* CdHg<sub>4</sub>TeSe<sub>4</sub> (space group No. 119): HSE06 calculated band gap including spin-orbit coupling 0.00 eV